Computed values

We ran r2SCAN on WSi2 (C11b), (103)[010] symmetric tilt GB, Sb on Si site (1 solute atom per 1.00 nm²) (remark: not checked against measurements) and found that its segregation energy from a substitutional site in bulk WSi2 (negative if bound) (most stable site) is -0.38 eV.